Computed values

Sr₂Zn₄InAl₃ [No. 21], gallium on the zinc site (Ga_{Zn}) (site 2 of 3), substituted fraction x = 1/12 | mBEEF (remark: doubtful: it includes the strain energy of another functional's geometry) | substitution energy: -0.39 eV
HgZnTe₂ [No. 31] | r2SCAN | formation energy: -0.37 eV per atom
IrPt₂ [No. 164], iron on the iridium site (Fe_{Ir}), substituted fraction x = 1/9 | r2SCAN | substitution energy: -1.07 eV
Pt4S4Se3Te [Pm], Sb substituting for S (site 3 of 4), 1 in 8 | mBEEF (remark: doubtful: it includes the strain energy of another functional's geometry) | substitution energy: 0.28 eV